| crystal | space group | case | method | result |
|---|---|---|---|---|
| Sr3Fe2GaO9 | P-3m1 | Zn substituting for Fe, 1 in 6 | r2SCAN+rVV10 | DOS near EF (about ±0.4 eV) 0.151 states/eV per atom; spin polarisation near the Fermi level -7.68 %; M_tot per cell 15.12 μ_B; highest spin moment of any atom 2.546 μ_B |
| tetragonal CaNi4Sn2 intermetallic | I4/mcm | - | HSE06 | DOS near EF (about ±0.4 eV) 0.391 states/eV per atom |